Task: estimate the ωB97X-D3(BJ) result for gaseous Ru(vtms)(CO)4⁻ (doublet, anion of: tetracarbonyl(vinyltrimethylsilane)ruthenium).
Answer: shortest centre–ligand Ru–C bond distance 1.898 angstrom, longest Ru(center)–C(ligand) distance 2.196 angstrom, smallest ∠(C–Ru–C) 85 deg, max. bond angle C-Ru-C 178 deg, smallest C-Ru-vtms angle 84 degrees and largest C-Ru-vtms angle 126 degrees